First-principles data

r2SCAN+U predicts that rutile MoO2 in P42/mnm has an energy of formation of -2.05 eV/atom. Measurements on MoO2 (P42/mnm) find a formation enthalpy of -130 kcal/mol, or -1.879 eV/atom (tetragonal, TiO2 type, 298 K).
r2SCAN+rVV10 predicts that Ni₃Nb₂P₄ in Pnma has an energy of formation of -0.72 eV/atom.
r2SCAN+rVV10 predicts that YF₃ in Cmcm has an energy of formation of -4.51 eV/atom. As measured, YF3 (Pnma) has a formation enthalpy of -1718.8 kJ/mol (298 K).
r2SCAN+rVV10 gives BiGaTiS5 in Pnma an energy of formation of -0.91 eV/atom.
r2SCAN+rVV10 gives Bi₃Sn₂Ag in P2₁/m an energy of formation of 0.06 eV/atom.
DFT (r2SCAN) predicts that Fe₂SiO₅ in I4₁/amd has an energy of formation of -2.10 eV/atom.
DFT (r2SCAN) gives ZrSc₃N in P2₁/m an energy of formation of -0.79 eV/atom.
r2SCAN+U predicts that GaAlV4O8 in I-4m2 has an energy of formation of -2.57 eV/atom.
r2SCAN+U gives AlCo₂LaO₅ in P6₃/mmc an energy of formation of -2.40 eV/atom.
DFT (r2SCAN) predicts that Ta₂ZnN₄ in P3̄m1 has an energy of formation of -0.79 eV/atom.
DFT (r2SCAN) gives Y₂Sr₃Sb₄ in Pnma an energy of formation of -1.21 eV/atom.
DFT (r2SCAN) predicts that La6Cu5GaAl18 in P4mm has an energy of formation of -0.51 eV/atom.